Within r2SCAN+rVV10, initially bare Rh(100), after adsorbing 0.9 Cl per nm² (1.15 nm² cell) (remark: from a provisional projection; its electronic state is in doubt) is found to have a mean Cl-Rh ICOHP (added Cl bonded to 4 Rh) of -1.46 eV and a mean Cl-Rh bond order ICOBI (added Cl bonded to 4 Rh) of 0.21.